formula  symmetry  system  method  remark  result
aqueous equilibrium [Sb(OH)3] + NO3⁻ + H2O + H⁺ ⇌ [Sb(NO3)(OH)2(H2O)2]  -  ligand, in any protonation state: nitrate  ωB97M-V/SMD//B3LYP-D4 with no outer waters and a literature proton hydration energy  not checked against measurements, and ωB97M-V/SMD's mean absolute error on binding constants is 8.1 log units  log K value for the reaction at 25 °C -6.7; standard Gibbs free energy of reaction at 25 °C 38.3 kJ mol⁻¹
B3 AlSb  -  interstitial P atom  DD-RSH-CAM  a lower state may be missing; a further charge may be stable; this method missed its lab check  highest stable charge state 1 e; lower limit of the stable charge states -1 e
CaCdPb  P-62m  r2SCAN structure  HSE06 + Boltzmann transport with a constant relaxation time  the same calculation in r2SCAN missed its lab check on Hall coefficients for a constant mean free path; a component's sign depends on the scattering that is assumed  weak-field ordinary Hall coefficient at 295 K with the magnetic field along the a axis -9.24 ×10⁻¹⁰ m³/C; weak-field ordinary Hall constant at 295 K for a c-axis field (positive if hole-like) 0.228 ×10⁻¹⁰ m³/C; orientationally averaged weak-field ordinary Hall coefficient at 295 K -6.09 ×10⁻¹⁰ m³/C
Si-F bond breaking in SiF3-F (etchant: H3PO4, solvent: water)  -  plus 3 explicit H2O, etchant conc. 1 M, proceeding associatively  LC-ωPBE-D3(BJ)/SMD//B3LYP-D4  this method missed its lab check  ΔG_RC relative to isolated reactants (T = 25 °C) 33.7 kJ mol⁻¹; first transition-state free energy with respect to infinitely separated reactants (silicon–oxygen bond formation and hydrogen transfer, 25 °C) 39.6 kJ mol⁻¹; Gibbs free energy of the first intermediate (adduct) relative to the separated reactants at 25 °C -12.6 kJ mol⁻¹; Gibbs free energy of TS2 (Si–O bond formation) relative to the separated reactants at 25 °C 5.0 kJ mol⁻¹; second-intermediate free energy referenced to the free reactants (adduct, 25 °C) -21.6 kJ mol⁻¹; ΔG‡ for Si-F cleavage with H transfer via TS3 measured from the separated reactants at 25 °C 33.4 kJ mol⁻¹
gas-phase dissociative ionization e⁻ + Hf(NHMe)4 → Hf(NHMe)3 + NHMe⁺ (rearranged) + 2 e⁻  -  -  B2GP-PLYP-D3(BJ)//ωB97X-D3(BJ)  not checked against measurements  thermochemical threshold at 0 K 10.27 eV
rock salt AlN with B on 4.17% of the cation sites  -  stress-free, one quasi-random Al46B2N48 cell  r²SCAN+rVV10  not checked against measurements  a-axis lattice parameter 4.038 Å
transition state (TS) of MoOCl4(g) + HOSiH2OSiH2OH(g) → MoO(OSiH2OSiH2OH)Cl3(g) + HCl(g)  -  singlet path; path: proton relay through the neighboring OH; second reactant: a molecular model of a pair of neighbouring silanols; surface modeled: silica  ωB97X-D3(BJ)  -  incipient Mo–O bond distance 2.04 Å; Mayer bond order of the developing molybdenum–oxygen bond 0.55; incipient H–Cl bond distance 1.85 Å; Mayer bond order of the developing hydrogen–chlorine bond 0.28; incipient H–O bond distance 1.10 Å; Mayer bond order of the developing hydrogen–oxygen bond 0.68
bare (10-10) surface of wurtzite ZnO  -  reaction Zn(acac)* + Hacac(g) → Zn(acac)2* + H* (on O) at a top Zn atom (originally bonded to 3 O), in-plane supercell area: 1.34 nm2  HSE06-D3(BJ)//r²SCAN+rVV10  not checked against measurements; a state may be metastable; crowded by its periodic images  ΔE of ligand uptake -1.67 eV
amorphous SiO2 with 4.1 OH per nm²  -  reaction O-H* + HfCl4 → O-HfCl3* + HCl at a full inhibitor layer of acetic acid (bound by AcOH + OH* → C2H3O2* + H2O; 3.4 per nm²), 1.45 nm² cell, gas at 10 Pa  transition-state theory on HSE06-D3(BJ)//r²SCAN+rVV10  not checked against measurements; one patch of a glass that a learned potential made; the slab has a lower form; with estimated vibrations  Arrhenius activation energy at 250 °C, relative to the adsorbed state 1.28 eV; decadic logarithm of the rate coefficient in s⁻¹ for reaction out of the adsorbed state at 250 °C 0.8; log10 of the reaction probability at 250 °C -3.8
atomic C adsorbed on Rh(111) precovered with 6.0 N per nm²  -  1.01 nm² cell  r²SCAN+rVV10//rev-vdW-DF2  the same calculation in rev-vdW-DF2 missed its lab check on clean surfaces; the layer has a lower arrangement that the search missed; the slab's lower magnetic state isn't used  ΔE_f [CH4(g)/H2(g) reference] 2.27 eV; E_ads − E_ads(clean surface), positive if weaker 0.87 eV
an extra Ga atom in amorphous SiOₓ with x = 1.5  -  charge +3, Fermi level at mid-gap, mean over cells' lowest sites  DD-PBE0 on r²SCAN geometries  not checked against measurements; the glass is a bond-switching model  solution energy relative to an isolated Ga atom 3.94 eV
InCl3 adsorbed on Ru(0001) bearing a monolayer H overlayer in fcc hollows  -  non-dissociative adsorption, θ = 0.99 nm⁻²  r²SCAN+rVV10  -  slab deformation energy 0.09 eV; adsorbate distortion energy 0.40 eV; interaction energy between the deformed adsorbate and the deformed surface -1.55 eV; nonlocal dispersion component of E_ads -0.52 eV; change in vibrational zero-point energy (ZPE) due to adsorption 0.01 eV; highest harmonic vibrational frequency of the adsorbate 339 1/cm